First-principles data

## Al2 Ga1 In1 P4 (space group P$\bar{4}$2m), uniaxially strained by -2.4% along [001]
HSE06@PBE results
computed energy band gap: 2.26 eV

## nickel dichloride, 2D sheet
DFT-PBE results
computed energy band gap: 1.20 eV